At the DFT-PBEsol level, BaSrAgCuO4 (space group #47) shows a transverse speed of sound in a polycrystal of 2.939 km/s and an elastic Debye temperature of 398.5 K.
According to PET-OMAD-S (machine-learned potential), In2SbAsS6Se2 (space group #1) has a transverse speed of sound in a polycrystal of 1.488 km/s and an elastic Debye temperature of 164.0 K.
According to DFT-PBEsol, InAl4P4As (space group #160) has a transverse speed of sound in a polycrystal of 3.583 km/s and an elastic Debye temperature of 425.1 K.
According to DFT-r2SCAN, Ti2TaSiGe5 (space group #5) has a transverse speed of sound in a polycrystal of 3.824 km/s and an elastic Debye temperature of 502.7 K.